DFT results

| formula | case | theory | remark | ¹⁷O quadrupole coupling constant (C_Q) [MHz] |
|---|---|---|---|---|
| amorphous InGaZnO4 (cooled at 3 K/ps) | O atom (bonded to 1 In and 2 Ga at 1.84 to 2.28 Å), defect-free, quenched sample 5 | LAK on r²SCAN geometries | such values missed their lab check; a learned potential made the glass | 4.20 |